We ran r2SCAN on BaYCuMnO5 (P4/nmm) and found that its magnetic moment is 0.3 μB/atom.